* Ge(111) with a single hydrogen atom chemisorbed on each first-layer germanium atom, etch step (*Ge)SiHCl2 + HF(g) → *GeH + SiHCl2F(g) (HF breaking the last Si-Ge back bond), 1.25 nm² cell: HSE06-D3(BJ)//r²SCAN+rVV10 (remark: not checked against measurements) adsorption energy E<sub>ads</sub> before reaction (negative = exothermic) -0.20 eV, overall reaction energy (isolated reactants to isolated products) -0.62 eV, energy of reaction from infinitely separated reactants to surface-bound products prior to desorption -0.94 eV, desorption energy of the gas-phase product 0.32 eV
* amorphous SiO2 with 4.1 OH per nm², etch step (*O)3SiF + Cl2(g) → (*O)2SiClF + *OCl (Cl2 breaking the Si-O back bond), at the Si that starts bonded to F at 1.59, O at 1.60, O at 1.63 and O at 1.63 Å, whose 1.63 Å bond breaks, 1.45 nm² cell: HSE06-D3(BJ)//r²SCAN+rVV10 with a ωB97M-V cluster correction (remark: not checked against measurements; one patch of a glass that a learned potential made; one site of one small amorphous model; the reference surface relaxed to a lower form; the surface is metastable, as it has a lower form) adsorption energy E<sub>ads</sub> before reaction (negative = exothermic) -0.44 eV, energy of the product state with respect to the non-interacting reactants 0.45 eV
* dimerized Si(100)-(2×1), θ(H) = 1 ML, one H on every dimer atom, reaction Si-H* + Sb(NMe2)3 → Si-Sb(NMe2)2* + HNMe2 (ligand exchange on a hydrogen-ended surface), 1.18 nm² cell: r²SCAN+rVV10 (remark: not checked against measurements) E<sub>ads</sub> before reaction (negative = bound) -0.61 eV, reaction energy ΔE, separated reactants → separated products -0.67 eV, E<sub>rxn</sub> with the gaseous product still adsorbed, relative to the separated reactants -0.56 eV
* hydroxylated monoclinic ZrO<sub>2</sub>(-111) surface with a bridging OH density of 4.5 nm⁻², reaction O-H* + SiH2Cl2 → O-SiH2Cl* + HCl (first ligand exchange), 1.33 nm² cell: r²SCAN+rVV10 (remark: not checked against measurements) E<sub>ads</sub> before reaction (negative = bound) -1.85 eV, reaction energy ΔE, separated reactants → separated products -1.02 eV